When L12 Au3Cu(111) (thickness t = 6.9 Å) is calculated with PBEsol, the work function φ is 5.2 eV.

We ran PBE on the (010) surface of Zn3STe2 (Cm) (6.3 Å film) and found that its E_vac − E_CBM is 3.7 eV.

When a thin film exposing the (110) face of gallium(III) phosphide (thickness ≈ 8 Å, Sb substituted for the outermost P) is calculated with PBEsol (remark: doubtful: the gap is so narrow that the bands may be crossed or inverted), the computed lowest direct band-gap energy E_dir is 0.410 eV.

We ran PBEsol on Zn4Se3S (Pm-3m) and found that its computed band gap Eg is 0.0 eV.

We ran PBEsol on a neutral Se vacancy (site 5 of 5) in HfZr4Se10 (R-3m) (45-atom cell) and found that its average DOS within approximately ±0.4 eV of the Fermi level is 0.371 states/eV per atom.

When Fe2Ni3(10-11) (R-3m) (thickness t = 8.5 Å) is calculated with MACE-MPA-0 (machine-learned potential), the surface formation energy is 2.5 J m-2.

We ran LAK on a neutral C vacancy (VC) (site 3 of 6) in SnSi5C6 (Cm) (pure-element reservoirs, 36-atom supercell) (remark: doubtful: it includes the strain energy of another functional's geometry) and found that its E_f is 5.1 eV.

We ran PBE on Sb substituting for Si in Sn7Si (P-43m) (1 in 4) and found that its average DOS within approximately ±0.4 eV of the Fermi level is 0.125 states/eV per atom.

When CuPt-ordered InGaAs2(11-20) (R3m) (thickness t = 8.3 Å) is calculated with r2SCAN, the ionization potential (IP) is 5.2 eV.

We ran PW91 on MnCo6Pt (P4/mmm) and found that its average DOS within approximately ±0.4 eV of the Fermi level is 1.537 states/eV per atom, its spin polarization around the Fermi energy is -13.87 % and its largest local spin magnetic moment μ_spin is 1.488 Bohr magnetons.

We ran HSE06 on LiSbTe2(100) (P-42_1m) (thickness t = 11.0 Å) (remark: doubtful: the cell's symmetry or starting geometry may have kept it from a lower structure) and found that its E_vac − E_CBM is 4.6 eV.

We ran LDA on an isolated sheet of 4H-gallium(II) selenide (3 layers thick) and found that its ionization potential (IP) is 5.5 eV. In experiments on GaSe (phase not stated), the ionisation energy is 5.4 eV.

When HfTiSi4 (Amm2) is calculated with SevenNet-l3i5 (machine-learned potential) (remark: without LO-TO splitting), the highest-frequency Γ mode without LO–TO splitting is 397 1/cm.

When Pd on the Cu site (PdCu) in BaCu2As2 (I4/mmm) (on 1 of 10 sublattice sites) is calculated with PBE (remark: doubtful: it includes the strain energy of another functional's geometry), the substitution energy E_sub is -0.6 eV.

When O3-NaRuO2 is calculated with r2SCAN, the computed band gap Eg is 0.0 eV.

We ran r2SCAN on HfNbN2(010) (C2/m) (thickness t = 4.6 Å) (remark: doubtful: it includes the strain energy of another functional's geometry) and found that its surface formation energy is 2.6 J m-2.